Calculated properties

Al4C2SeS (I-4), temperature: 900 by r2SCAN meta-GGA → maximum directional lattice thermal conductivity at 900 K from the Boltzmann transport equation with r2SCAN 10.29 W/(m K), average LTC at 900 K excluding isotope scattering, from r2SCAN Boltzmann transport calculations 10.08 W/(m K), proportion of heat-carrying phonon scattering due to four-phonon interactions in an r2SCAN BTE calculation at 900 K 10.4 %, thermal-conductivity-weighted median phonon mean free path at 900 K from r2SCAN BTE calculations 42.1 nm, κL along a at 900 K (BTE, r2SCAN) 9.65 W/(m K), r2SCAN lattice thermal conductivity κL in the b direction at 900 K from the phonon Boltzmann equation 9.65 W/(m K)